Computed values

Q³ α-cristobalite SiO<sub>2</sub>(101) surface (4.9 SiOH nm⁻²), band of the bend of OH bonded to Si (3 modes per cell) at the reacting site after the step O-H* + Mo(NMe2)4 → O-Mo(NMe2)3* + HNMe2, 1.6 nm² supercell by r2SCAN+rVV10 (remark: the product may have lower forms) => contrib. of named motion to band 46 %